DFT results

Formula & Case & Method & Result \\
\hline
gaseous HfCl4(thf)⁻ & doublet, anion of: tetrachloro(tetrahydrofuran)hafnium & ωB97X-D3(BJ) & ∠(Cl–Hf–O)_max 158 deg \\
gaseous HfCl3(O2CH)⁺ & doublet, cation of: trichloro(formato)hafnium & ωB97X-D3(BJ) & ∠(Cl–Hf–O)_max 134 deg; angle between two Hf–O bonds 62 deg \\